Calculated properties

La3InO3 (space group No. 12), V_In^0 center, 28-atom cell, from the pure elements by BEEF-vdW (remark: doubtful: it includes the strain energy of another functional's geometry) -> formation energy 1.77 eV
Sn4Ge3Si5 (space group No. 6), V_Ge^0 center (site 2 of 3), 24-atom cell, from the pure elements by PBEsol (remark: doubtful) -> formation energy 1.47 eV
Ca2Pt3InGa4 (space group No. 115), V_Ga^0 center (site 3 of 3), 30-atom cell, from the pure elements by PET-OMat-S (machine-learned potential) -> formation energy 0.42 eV
CdSnBi2 (space group I-42d), neutral Cd vacancy, 32-atom cell, from the pure elements by HSE06 (remark: doubtful: it includes the strain energy of another functional's geometry) -> formation energy 1.16 eV
Al2SnWO8 (space group No. 8), V_Al^0 center (site 2 of 2), 36-atom cell, from the pure elements by HSE06 (remark: doubtful: it includes the strain energy of another functional's geometry) -> formation energy 13.97 eV
Al4NP3 (space group No. 38), V_N^0 center, 32-atom cell, from the pure elements by PBEsol -> formation energy 3.22 eV
Mg5Sc6Al (space group Cmmm), neutral Sc vacancy (next to 2 Al, 6 Mg and 6 Sc), 36-atom cell, from the pure elements by PBEsol -> formation energy 1.71 eV
NbW3SSe7 (space group Pm), neutral W vacancy (site 1 of 3), 24-atom cell, from the pure elements by rVV10 (remark: doubtful: the cell, or its vacuum, may be too small for this result) -> formation energy 3.12 eV
MgInCl3 (space group No. 221), Cl_In^0 center, 40-atom cell, from the pure elements by LDA (remark: doubtful: it includes the strain energy of another functional's geometry) -> formation energy 3.26 eV
NbV5Mo2 (space group No. 139), Vac_Nb^0 center, 32-atom cell, from the pure elements by r2SCAN -> formation energy 2.84 eV
Zn2InAl3O8 (space group No. 166), Zn_Al^0 center, 28-atom cell, from the pure elements by r2SCAN -> formation energy 6.05 eV
Ti2Co2Ni2GaAl (space group P-4m2), neutral Co-on-Ga antisite, 32-atom cell, from the pure elements by BEEF-vdW (remark: doubtful: it includes the strain energy of another functional's geometry) -> formation energy 1.31 eV
Mg3Ni4P4 (space group C2/m), neutral Mg vacancy (6-fold site), 33-atom cell, from the pure elements by PBEsol -> formation energy 1.37 eV
MgTiGa2 (space group No. 123), V_Ti^0 center, 32-atom cell, from the pure elements by r2SCAN -> formation energy 1.23 eV
Zr2N2Te (space group No. 164), Te_Zr^0 center, 30-atom cell, from the pure elements by PBEsol -> formation energy 6.20 eV
ZrTiSb2 (space group No. 4), Ti_i^0 center, 32-atom cell, from the pure elements by PET-OMAD-S (machine-learned potential) -> formation energy 2.53 eV
Zr2AuAg (space group P4mm), neutral Zr-on-Ag antisite, 32-atom cell, from the pure elements by PET-MAD-S 1.6 (machine-learned potential) -> formation energy 0.78 eV
La2PoH4 (space group No. 166), V_Po^0 center, 49-atom cell, from the pure elements by PET-MAD-S 1.6 (machine-learned potential) -> formation energy 3.05 eV
CdIn2SiAs4 (space group No. 121), In_Si^0 center, 32-atom cell, from the pure elements by SG4 (remark: doubtful: it includes the strain energy of another functional's geometry) -> formation energy 0.60 eV
CaSeO4 (space group I41/a), neutral Se vacancy, 24-atom cell, from the pure elements by r2SCAN -> formation energy 6.57 eV
MnCo2Ge (space group No. 123), Co_Ge^0 center, 32-atom cell, from the pure elements by MACE-MPA-0 (machine-learned potential) -> formation energy 0.92 eV
CaLa3Te4 (space group No. 65), V_Te^0 center (next to 2 Ca and 4 La), 32-atom cell, from the pure elements by r2SCAN -> formation energy 4.48 eV
Sc3Pd2In4 (space group No. 174), Sc_In^0 center (9-fold site), 27-atom cell, from the pure elements by mBEEF (remark: doubtful: it includes the strain energy of another functional's geometry) -> formation energy 1.65 eV
CsK3Au2Sb2 (space group No. 6), K_i^0 center, 32-atom cell, from the pure elements by PBEsol+D3 (remark: doubtful: it includes the strain energy of another functional's geometry) -> formation energy 0.65 eV
TiTaCu2Ge4 (space group P4mm), neutral Ta vacancy, 32-atom cell, from the pure elements by r2SCAN -> formation energy 2.32 eV
CdZn5S4Se2 (space group No. 6), Se_S^0 center (site 3 of 4), 24-atom cell, from the pure elements by r2SCAN -> formation energy 0.30 eV
IrRh (space group Pmmn), neutral Ir-on-Rh antisite, 32-atom cell, Ir-rich by MACE-MPA-0 (machine-learned potential) -> formation energy -0.03 eV
Au2Zn2In (space group No. 139), V_In^0 center, 25-atom cell, from the pure elements by r²SCAN+SOC (remark: doubtful: it includes the strain energy of another functional's geometry) -> formation energy 0.77 eV
Zr3FeAl3Si2 (space group No. 157), Fe_Si^0 center, 27-atom cell, from the pure elements by LDA (remark: doubtful: it includes the strain energy of another functional's geometry) -> formation energy 0.90 eV
MgLa2Pt3Sn4 (space group No. 115), Mg_Sn^0 center (site 3 of 3), 30-atom cell, from the pure elements by r2SCAN -> formation energy 1.18 eV
MgRh2Si (space group No. 225), V_Rh^0 center, 32-atom cell, from the pure elements by HSE06 (remark: doubtful: it includes the strain energy of another functional's geometry) -> formation energy 1.89 eV
B3N2P (space group No. 21), V_N^0 center (site 3 of 3), 24-atom cell, from the pure elements by LDA (remark: doubtful: it includes the strain energy of another functional's geometry) -> formation energy 4.96 eV